Computed values

Task: estimate the rev-vdW-DF2 with HSE06 band edges result for a substitutional Co impurity at the Ba site in tetragonal BTO (space group P4mm, tetragonal) (using elemental reference phases for the atomic chemical potentials) (remark: the perfect host is probably unstable at 0 K; not checked against measurements).
Answer: defect formation energy at mid-gap 6.02 eV and most stable charge state with the Fermi level at midgap 1 e

Q: What does HSE06 (partly with r2SCAN force constants) + T-matrix and Boltzmann transport give for an interstitial Fe atom in periclase (magnesia) (q = +2, S = 4/2, without phonon–carrier scattering, n_def = 1×10²⁰ cm⁻³) (remark: the same calculation in r2SCAN missed its lab check on dopants that give free carriers; the defect's scattering is probably a little low; leaves out scattering by the defect's spin or reorientation)?
A: The 200 K lattice thermal conductivity is 40.0 W/mK, the 400 K lattice thermal conductivity is 25.6 W/mK and the 600 K lattice thermal conductivity is 18.2 W/mK.

Task: estimate the r2SCAN+rVV10 result for a free-standing (100) slab of polar orthorhombic (Pca21) ZrO2 with 6 cation layers (polar direction c, strained -1.5% along both in-plane directions, no surface passivation) (remark: not checked against measurements).
Answer: average bond length d_avg of surface O coordinated to 2 metal atoms 2.01 Å, Bader partial charge averaged over surface oxygen atoms bridging 2 cations -1.27 e, average bond length d_avg of surface O coordinated to 3 metal atoms 2.08 Å, Bader partial charge averaged over surface oxygen atoms bridging 3 cations -1.31 e, average bond length d_avg of surface O coordinated to 4 metal atoms 2.23 Å and Bader partial charge averaged over surface oxygen atoms bridging 4 cations -1.35 e

Q: What does RPBE//rev-vdW-DF2 give for the reaction BH3* → BH2* + H* on Ru(0001) precovered with 11.8 F per nm² (1.02 nm² cell) (remark: not checked against measurements)?
A: The ΔE_rxn (species adsorbed separately) is 0.48 eV.

Task: estimate the HSE06 hybrid DFT result for interstitial C near the interface of SiO2 with the polar 4H-SiC faces, (0001) and (000-1) (3.3 Å into the amorphous SiO2 from interface 1, the Si face, (0001), of 4H-SiC against SiO2, bonded to 1 O + 1 Si at charge +2, bonded to 1 O + 2 Si at charge -2) (remark: one site in one model; includes a wider rearrangement of the stack; this method missed its lab check; includes rebonding).
Answer: E_vert(+1 → 0) − EV in 4H-SiC 2.71 eV, E(q = 0, geometry of q = +1) − E(q = 0, relaxed geometry) 2.18 eV and mass-weighted displacement ΔQ between charge states +1 and 0 8.4 amu^½ Å

Task: estimate the r2SCAN-D4//ωB97X-D3(BJ) (ωB97X-V for some structures) result for the gas-phase oxidative addition MoCp(CO)(NO) + CH4 → MoH(CH3)Cp(CO)(NO) (remark: the same calculation in ωB97M-V missed its lab check on activation energies).
Answer: TS enthalpy at 298 K relative to separated reactants (singlet pathway, step 2 of 2) -17.4 kJ mol⁻¹

Q: What does r2SCAN+rVV10 give for a single W adatom on one layer of pseudomorphic Pd on W(110) (remark: this method missed its lab check on metal adatoms; the added element's arrangement is assumed)?
A: The adatom binding energy relative to the free atom (negative = bound) is -3.929 eV.

Q: What does r2SCAN meta-GGA give for a Ga atom (bonded to 4 O; 3.96 Å from the defect) at an O vacancy (charge 0; the missing O was bonded to 3 In and 1 Zn; nearest metals Zn at 1.7 Å, In at 1.8 Å, In at 2.6 Å, In at 3.1 Å and In at 3.3 Å) in a-InGaZnO4 (cooling rate 3 K/ps) (remark: such values missed their lab check; a learned potential made the glass)?
A: The quadrupole interaction constant C_Q of the ⁷¹Ga nucleus is -14.1 MHz and the EFG asymmetry parameter η is 0.74.

Task: estimate the harmonic transition-state theory on r2SCAN+rVV10//rev-vdW-DF2 result for the reaction CH3NH2* → CH3NH* + H* on Al-terminated θ-CuAl2(001) (remark: the same calculation in rev-vdW-DF2 missed its lab check on barriers).
Answer: log10 k_fwd (s⁻¹) at 200 °C 5.2, log10 k_fwd (s⁻¹) at 300 °C 6.6, log10 k_fwd (s⁻¹) at 400 °C 7.6, log10 of the reverse rate constant in s⁻¹ at 300 °C, per site at unit coverages 2.3 and log10 of the reaction probability per gas-surface collision at 300 °C -0.2

Q: What does LAK on r2SCAN geometries give for an O atom (neighbours Zn at 2.05 Å (which has 5 O), In at 2.12 Å (5 O), In at 2.17 Å (5 O), Zn at 2.19 Å (4 O); 2.44 Å from the defect) at an O vacancy holding two H (charge 0; as two H on metals; the missing O was bonded to 1 In and 3 Zn; nearest metals Zn at 1.9 Å, Zn at 1.9 Å, In at 2.1 Å, Zn at 2.2 Å and In at 3.6 Å) in amorphous phase of In-Ga-Zn-O with 5:1:6 cation stoichiometry (remark: such values missed their lab check; a learned potential made the glass)?
A: The ¹⁷O C_Q is -2.98 MHz and the EFG asymmetry parameter η is 0.77.

Task: estimate the r2SCAN meta-GGA result for H_O in a-InGaO (In:Ga = 1:5) (q = +1, H–Ga = 1.58 and 1.75 Å, nearest O at 2.37 Å from H) (remark: a learned potential made the glass; this method's wavenumbers just missed their lab check).
Answer: harmonic ν_max of H 1911 cm^-1 and net Bader charge of H -0.42 e

Task: estimate the harmonic transition-state theory on optB88-vdW//rev-vdW-DF2 result for the splitting of surface-bound SiI2CH3 into surface-bound CH3 and SiI2 on the Si-terminated (210) face of TiSi (b shortest, a longest) (remark: the same calculation in rev-vdW-DF2 missed its lab check on barriers; further bonds break past the saddle).
Answer: log10 k_fwd (s⁻¹) at 200 °C -5.7, log10 k_fwd (s⁻¹) at 300 °C -2.4 and log10 k_fwd (s⁻¹) at 400 °C -0.1

Q: What does r2SCAN meta-GGA give for vacancy-mediated C diffusion on the O sublattice in alpha-aluminum oxide (path: the lowest for long-range travel, charge -2) (remark: a rival form or path lies close; it may have changed its form; not checked against measurements)?
A: The migration energy at +2% biaxial strain in the (001) plane is 4.479 eV.

Q: What does HSE06 on r2SCAN geometries (VASP) give for Be_Al at the ISF on the (111) plane in aluminum antimonide (space group F-43m, cubic) (charge state -1, relative to its bulk site on the lower-energy side of the polar fault) (remark: not checked against measurements; uncertain by about 0.005 eV from the potential step across the fault)?
A: The relative energy of the site with local hexagonal stacking 0.5 Å from the fault midplane on the cation-face side is 0.032 eV, the site energy at 3.1 Å from the fault center toward the anion face (hexagonal stacking) is 0.021 eV and the site energy ΔE in a cubic stacking environment, 4.0 Å from the centre of the planar defect towards the cation-terminated face is 0.014 eV.

Q: What does r2SCAN+rVV10 give for the band of the bend of GeH bonded to three Ge (2 modes per cell) at the reacting site before the step O-H* + Hf(NMe2)4 → O-Hf(NMe2)3* + HNMe2 on Ge(100)-(2×1) with coadsorbed OH and H (one pair per dimer, all OH along one edge of the dimer row) (cell area 1.3 nm²)?
A: The ω_harm (lowest mode of the band) is 530 cm^-1 and the ω_harm (highest mode of the band) is 555 cm^-1.

Q: What does PBEsol + Boltzmann transport with a constant relaxation time give for SrPtIn2 (space group Cmcm, orthorhombic) (r²SCAN geometry, a < c < b setting) (remark: the same calculation in r2SCAN missed its lab check on Hall coefficients for a constant mean free path)?
A: The low-field ordinary Hall constant at 295 K for a field applied along the a direction (positive if hole-like) is -4.66 ×10⁻¹⁰ m³/C, the ordinary RH at 295 K (H ∥ b, low-field limit, negative if electron-like) is 2.44 ×10⁻¹⁰ m³/C, the low-field ordinary RH (295 K, H ∥ c) is -0.919 ×10⁻¹⁰ m³/C and the orientationally averaged weak-field ordinary Hall coefficient at 295 K is -1.04 ×10⁻¹⁰ m³/C.

Q: What does transition-state theory on rev-vdW-DF2//r2SCAN+rVV10 give for the reaction RuO4 → RuO2* + O* + O* (in which further bonds part too) on clean TiN(100) (A = 1.16 nm², P = 10 Pa) (remark: this method missed its lab check on sticking probabilities; a higher saddle may lie on the way; other bonds change too; the adsorbed molecule has a nearly broken bond)?
A: The kB T² d ln k/dT for the reaction from the adsorbed state at 250 °C is 1.66 eV, the log10 of the rate constant from the adsorbed state in s⁻¹ at 250 °C is -3.1 and the log10 of the gross forward rate per site in s⁻¹ at 250 °C, not corrected for the reverse reaction is -3.1.

Task: estimate the r2SCAN on HSE06 geometries result for a pair made of a substitutional Hf impurity at the Si site and an interstitial H atom in alpha-quartz silicon dioxide (charge 0, spin 1/2, about C1 symmetry, nucleus: O with 2 Si at 1.61 Å, 2.46 Å from the atom with the most spin) (remark: this charge is never the stable one).
Answer: electric quadrupole interaction constant eQV_zz/h of O-17 -5.13 MHz and site spin magnetisation (Voronoi-cell integration) 0.017 electrons

Task: estimate the r2SCAN ΔSCF on r2SCAN+rVV10 geometries result for an O atom (bonded to C and Al, and to 2 Mo of the surface) of intact adsorbed AlMe2(OiPr) on p(2×1)-O/Mo(110) (0.5 ML, threefold hollow) (adsorbed at a surface density of 0.89 × 10¹⁴ per cm²) (remark: its lab check passed, but had no case like this; at best metastable, as a reacted form is lower).
Answer: EB(O 1s) (EF = 0, calibrated to one experimental line) 531.70 eV

Task: estimate the r2SCAN meta-GGA result for an O atom (bonded to 3 In at 2.07 to 2.17 Å) in amorphous In-Ga oxide (In:Ga = 3:1) (defect-free, quenched sample 4) (remark: such values missed their lab check; a learned potential made the glass).
Answer: ¹⁷O C_Q 5.00 MHz and EFG asymmetry parameter η 0.89

Q: What does DFT (PBEsol) give for a substitutional B impurity at the Hf site in baddeleyite-type hafnia (q = -1, B displaced from the lattice site on relaxation, similar to a vacancy–interstitial complex)?
A: The 6th shortest B···O contact distance among O atoms adjacent to B or to its initial position is 3.20 Å, the B–O stretching force constant for the 6th nearest O among the neighbors of B and of its initial site is -0.8 eV/Å², the d(B–O) for the 7th–8th nearest O atoms among those neighbouring B or its original site is 3.25 Å and the B–O stretching force constant for the 7th to 8th nearest O among the neighbors of B and of its initial site is -0.7 eV/Å².

Q: What does optB88-vdW//rev-vdW-DF2 give for the elementary step SiClF3* + * → SiClF2* + F* on NiSi2(111) with Si termination (remark: the same calculation in rev-vdW-DF2 missed its lab check)?
A: The activation barrier relative to the adsorbed reactant is 0.92 eV and the transition-state energy relative to the gas-phase reactant is 0.58 eV.

Task: estimate the HSE06 hybrid DFT result for fluorine incorporated in place of oxygen in an amorphous oxide of In, Ga and Zn in the atomic ratio 10:1:1 (site: O, original coordination: 4 In (2.15, 2.15, 2.21, 2.21 Å)) (remark: a learned potential made the glass; not checked against measurements; one site in one model).
Answer: O-vacancy filling reaction energy vs. ½F2 (q_empty = 0, q_filled = +1, EF at CBM, favorable below zero) -4.56 eV and O-vacancy filling reaction energy vs. ½F2 (q_empty = +2, q_filled = +1, EF at CBM, favorable below zero) -4.86 eV

Task: estimate the HSE06 hybrid DFT result for Y,Gd-codoped polar orthorhombic (Pca2_1) HfO2 with Y on 3.12% and Gd on 3.12% of the cation sites and compensating vacancies on 1.56% of the O sites (zero stress, single Hf30YGdO63 SQS, single domain, axis 1 ∥ long axis, axis 3 ∥ P (fluorite reference)) (remark: not checked against measurements).
Answer: second-order elastic constant C44 92 GPa, second-order elastic constant C55 79 GPa and second-order elastic constant C66 119 GPa